{"formula": "VTi2B4", "sg": "Immm, orthorhombic", "xc": "DFT (r2SCAN)", "shortest B–B bond length [Å]": 1.73, "minimum Ti–B interatomic distance [Å]": 2.29, "minimum V–B interatomic distance [Å]": 2.35}
{"formula": "Ga2Pd4Sc3", "sg": "C2/m, monoclinic", "xc": "DFT (r2SCAN)", "plasma energy ħω_p [eV]": 3.29, "√⟨v_F²⟩ [×10⁵ m/s]": 4.01, "interconnect figure of merit ρλ [×10⁻¹⁶ Ω m²]": 20.0, "lowest plasma frequency ωp [eV]": 2.43, "ωp,max [eV]": 4.28, "product of resistivity and electron mean free path along the most favourable axis [×10⁻¹⁶ Ω m²]": 12.9}
{"formula": "CrPd6Sn", "sg": "P4/mmm", "xc": "DFT (r2SCAN)", "maximum spin moment within an atomic sphere [μB]": 3.40}
{"formula": "Tl2Rb2Te2Se", "sg": "C2/m, monoclinic", "xc": "r2SCAN+rVV10", "electric field gradient (EFG) Vzz at rubidium nuclei [×10²¹ V/m²]": 4.73, "quadrupole asymmetry parameter for rubidium": 0.02, "magnitude of the Rb quadrupole coupling constant [MHz]": 15.3, "highest nuclear quadrupole resonance frequency of rubidium [MHz]": 7.64, "electric field gradient (EFG) Vzz at thallium nuclei [×10²¹ V/m²]": -16.4, "quadrupole asymmetry parameter for thallium": 0.92}
{"formula": "InMg5", "sg": "Amm2, orthorhombic", "xc": "DFT (r2SCAN)", "shortest Mg–Mg bond length [Å]": 3.14, "minimum Mg–In interatomic distance [Å]": 3.15}
{"formula": "Al2Ir3Sc", "sg": "P4/mmm, tetragonal", "xc": "DFT (r2SCAN)", "plasma energy ħω_p [eV]": 4.10, "√⟨v_F²⟩ [×10⁵ m/s]": 5.57, "interconnect figure of merit ρλ [×10⁻¹⁶ Ω m²]": 20.2, "lowest plasma frequency ωp [eV]": 3.58, "ωp,max [eV]": 4.34, "product of resistivity and electron mean free path along the most favourable axis [×10⁻¹⁶ Ω m²]": 16.9}
{"formula": "CrCaLiF6", "sg": "P312, trigonal", "xc": "r2SCAN+U", "Js [T]": 0.32}
{"formula": "Np2CrBa3O9", "sg": "P-3m1, trigonal", "xc": "DFT (r2SCAN)", "electron effective mass m* [m_0]": 14.00}
{"formula": "MoPt12Cu3", "sg": "P4/mmm", "xc": "DFT (r2SCAN)", "net spin moment [Bohr magnetons per atom]": 0.02}
{"formula": "CuNi3", "sg": "P4/mmm, tetragonal", "xc": "DFT (r2SCAN)", "shortest Ni–Ni bond length [Å]": 2.44, "shortest Cu–Cu bond length [Å]": 2.47}
{"formula": "Sn2In3", "sg": "Immm, orthorhombic", "xc": "DFT (r2SCAN)", "plasma energy ħω_p [eV]": 9.10, "√⟨v_F²⟩ [×10⁵ m/s]": 13.3, "interconnect figure of merit ρλ [×10⁻¹⁶ Ω m²]": 8.36, "lowest plasma frequency ωp [eV]": 8.98, "ωp,max [eV]": 9.20, "product of resistivity and electron mean free path along the most favourable axis [×10⁻¹⁶ Ω m²]": 8.14}
{"formula": "MnY6Sb2", "sg": "P-62m, hexagonal", "xc": "r2SCAN+rVV10", "plasma energy ħω_p [eV]": 1.66, "√⟨v_F²⟩ [×10⁵ m/s]": 3.10, "interconnect figure of merit ρλ [×10⁻¹⁶ Ω m²]": 57.0, "lowest plasma frequency ωp [eV]": 1.26, "ωp,max [eV]": 2.26, "product of resistivity and electron mean free path along the most favourable axis [×10⁻¹⁶ Ω m²]": 31.1}